First-principles data

Compound; Space group; Case; Functional; Remark; Formation energy [eV]
PbCdSSe; #160; neutral selenium vacancy (V_Se), 28 atoms per supercell, pure elements as reference; PBEsol; -; 2.04
NbWMo2Se8; #187; neutral selenium vacancy (V_Se) (site 3 of 4), 36 atoms per supercell, pure elements as reference; optB88-vdW; doubtful: it includes the strain energy of another functional's geometry; 2.89
zinc-blende AlSb; -; neutral antimony vacancy (V_Sb), antimony-rich, 32 atoms/cell; MACE-MPA-0 (machine-learned potential); -; 2.89
B2NP; #156; neutral boron vacancy (V_B) (4-fold site), 36 atoms per supercell, pure elements as reference; MACE-MPA-0 (machine-learned potential); -; 0.75
LiRuZn2; Fm-3m; neutral Ru-on-Li antisite, 32-atom cell, from the pure elements; LDA; doubtful: it includes the strain energy of another functional's geometry; 0.93
Fe2AlB2 MAB phase; -; neutral antisite iron on the aluminum sublattice (Fe_Al), 25 atoms per supercell, pure elements as reference; SevenNet-0 (machine-learned potential); -; 0.33
Mg3SSeTe; #156; neutral tellurium vacancy (V_Te), 54 atoms per supercell, pure elements as reference; PET-OMat-S+D3(BJ) (machine-learned potential); -; 2.62
Ta2NbN3; #155; neutral nitrogen vacancy (V_N), 24 atoms per supercell, pure elements as reference; LDA; -; 5.38
C54 TiSi2; -; neutral titanium vacancy (V_Ti), silicon-rich, 36 atoms/cell; r²SCAN; doubtful: it includes the strain energy of another functional's geometry; 2.53
Mo2S3Se; #31; neutral molybdenum vacancy (V_Mo) (next to 3 S and 3 Se), 24 atoms per supercell, pure elements as reference; PBE+D3(BJ); -; 5.83
corundum V2O3; -; neutral vanadium vacancy (Vac_V), oxygen-rich, 40 atoms/cell; r²SCAN; doubtful: it includes the strain energy of another functional's geometry; -4.27
GaB6As; C2; neutral As interstitial, 32-atom cell, from the pure elements; PET-OMat-S (machine-learned potential); -; 1.71
RbF; #194; neutral fluorine vacancy (V_F), fluorine-rich, 32 atoms/cell; PBE; -; 5.80
SiGe15; #156; neutral germanium vacancy (V_Ge) (site 9 of 15), germanium-rich, 48 atoms/cell; AM05; doubtful: it includes the strain energy of another functional's geometry; 2.11
PtGeSb2Te5; #156; neutral germanium vacancy (V_Ge), 36 atoms per supercell, pure elements as reference; MACE-MPA-0 (machine-learned potential); doubtful: it includes the strain energy of another functional's geometry; -0.52
Ba2ZrNbO6; Fm-3m; neutral Ba vacancy, 30-atom cell, from the pure elements; PBE; -; 2.53
La2NiSi3; #187; neutral lanthanum self-interstitial (La_i), 24 atoms per supercell, pure elements as reference; PBE; doubtful: it includes the strain energy of another functional's geometry; 5.27
In3NAs2; #156; neutral arsenic self-interstitial (As_i), 24 atoms per supercell, pure elements as reference; PBEsol; -; 0.89
scheelite SrWO4; #88; neutral oxygen vacancy (V_O), 24 atoms per supercell, pure elements as reference; PBEsol; doubtful: it includes the strain energy of another functional's geometry; 5.52
LaZn3Si2; #191; neutral silicon vacancy (V_Si), 36 atoms per supercell, pure elements as reference; PBEsol; -; -0.10
MoSi2-type Hf2Cu; #139; neutral antisite hafnium on the copper sublattice (Hf_Cu), in-plane strain: -0.8% biaxial, plane: (001), cell size: 27 atoms, μ_Cu at the Cu-rich limit; LDA; doubtful: it includes the strain energy of another functional's geometry; 2.24
In2Ga2As3Sb; #1; neutral antisite antimony on the arsenic sublattice (Sb_As) (site 2 of 3), 32 atoms per supercell, pure elements as reference; PET-OMat-S (machine-learned potential); -; 0.38
Fe2B; #140; neutral hydrogen in an interstitial position (H_i), boron-rich, 24 atoms/cell; PBEsol; -; 0.55
alpha-LiAlO2; -; neutral lithium vacancy (V_Li), 64 atoms per supercell, pure elements as reference; SevenNet-l3i5+D3(BJ) (machine-learned potential); -; 4.52